DFT results

interstitial F in a heterostructure of monoclinic ZrO₂(010) between TiN(001) electrodes, 1.9 Å from the electrode's outer plane at interface 1, 9.2×10¹³ per cm² | HSE06 (remark: one site in one model; the defect moves or rebonds away from this site) | number of Bader electrons that the electrode gains from the defect: -0.41 | Bader charge of the F atom: -0.81 e
clean Mo(110), reaction MoO2Cl2 → MoO2Cl* + Cl* at a full inhibitor layer of methanethiol (bound by MeSH → CH3S* + ½ H2; 7.8 per nm²), 1.54 nm² cell | optB88-vdW//r2SCAN+rVV10 (remark: not checked against measurements; an inhibitor lifts off the surface, over an unknown barrier; an unconfirmed saddle; includes a rearrangement of the surface; the adsorbed precursor is ionized, so this holds only at about one per cell; the inhibitors move aside, over an unknown barrier) | activation barrier (from the adsorbed state): 0.80 eV
V at the coincidence interface of Cu(111) with β-Si3N4(0001), one solute atom per 0.50 nm², matched at 9:1 surface cells, rotated by 0°, Si3N4 strained by -0.3% and -0.3% | RPBE (remark: not checked against measurements; an idealized interface, with no sites tried inside the Si3N4) | segregation energy from a substitutional site in bulk Cu (negative if bound) (most stable site): -0.77 eV
clean Ir(111), B atom (in BH; bonded to H, and to 3 Ir of the surface) of reacted BH3 (split into BH (on Ir) and 2 × H (on Ir)), coverage 0.98 per nm² | PBEsol ΔSCF on r2SCAN+rVV10 geometries (remark: not checked against measurements; other products may be lower) | core-level B 1s binding-energy shift (relative to B bonded to 3 H in gaseous BH3, after adding the adsorbate-free surface's work function): -3.80 eV
amorphous HfO2 with 6.7 OH per nm², trimethylamine adsorbed, 1.19 nm² cell | r2SCAN+rVV10 (remark: not checked against measurements; one patch of a glass that a learned potential made) | molecular adsorption energy (negative if bound): -1.22 eV
α-Al2O3 [R-3c], Cu on Al's site, charge -1, spin 1/2, about C1 symmetry, nucleus: Al with 6 O at 1.84 to 2.00 Å, 2.77 Å from the atom with the most spin | PBEsol on HSE06 geometries | quadrupole coupling eQVzz/h of ²⁷Al: 1.69 MHz | net spin on the atom (in its Voronoi cell): -0.001 electrons
aqueous conversion of [FeF2(H2O)4]⁺ (octahedral, sextet) to [FeF2(H2O)3]⁺ (trigonal bipyramidal, sextet), balanced by liquid water | ωB97M-V/SMD//B3LYP-D4 with no outer waters (remark: not checked against measurements) | standard Gibbs energy change at 25 °C: 28.1 kJ/mol
the reaction SiFI2* → SiFI* + I* on Si-terminated PtSi(011) (axes b < a < c) | r2SCAN+rVV10//rev-vdW-DF2 (remark: not checked against measurements) | reaction energy (each species adsorbed separately): -0.46 eV
near-interface Si dangling bond with three C neighbours at nitrided SiO₂ on the (0001) and (000-1) faces of 4H-SiC, 0.7 Å into the 4H-SiC from interface 1, the Si face, (0001), of 4H-SiC against nitrided SiO2, total charge 0, reaction: Si-H + H2O → Si-OH + H2 | RPBE + transition-state theory with a kT/h prefactor (remark: one path at one site in one model; not checked against measurements) | log10 of the zero-point-corrected forward rate per second (at 125 °C): -3.3 | log10 of the zero-point-corrected forward rate per second (at 400 °C): 3.6 | log10 of the zero-point-corrected reverse rate per second (at 125 °C): -23.7 | log10 of the zero-point-corrected reverse rate per second (at 400 °C): -8.5
clean Rh(111), reaction MoO2Cl* → MoO2* + Cl* (further dissociation; following MoO2Cl2 → MoO2Cl* + Cl*; the grafted Mo is bonded to three Rh of the surface), 0.99 nm² cell | transition-state theory on r2SCAN+rVV10 (remark: not checked against measurements; r2SCAN+rVV10's magnetism here may be an artefact) | log10 of the rate constant of crossing the barrier in s⁻¹ (100 °C): 5.4 | log10 of the rate constant of crossing the barrier in s⁻¹ (200 °C): 7.0 | log10 of the rate constant of crossing the barrier in s⁻¹ (300 °C): 8.0 | log10 of the rate constant of crossing the barrier in s⁻¹ (400 °C): 8.7
BN [F4̄3m], H substitutional on N (H_N), charge +1, 1 unpaired electron, no free-carrier scattering, 1e20 defects/cm³ | r2SCAN + T-matrix and Boltzmann transport (remark: this method missed its lab check on dopants that give free carriers; the defect's scattering is probably a little low; leaves out scattering by the defect's spin or reorientation) | lattice thermal conductivity at 300 K (free paths limited by boundaries to 20 nm): 49.7 W/(m K) | lattice thermal conductivity at 300 K (free paths limited by boundaries to 100 nm): 104 W/(m K) | lattice thermal conductivity at 300 K (free paths limited by boundaries to 1000 nm): 165 W/(m K)
TiO₂(101) (anatase, clean surface), ordered monolayer of the thiol C12H10S (R-SH → RS* + H*, R = biphenyl-4-yl, H* on a surface anion), 2.58 molecules per nm², 1 per cell | BEEF-vdW on rev-vdW-DF2 geometries (remark: not checked against measurements) | reaction energy per molecule (from the uncoated surface and the gas, negative if favourable): -0.79 eV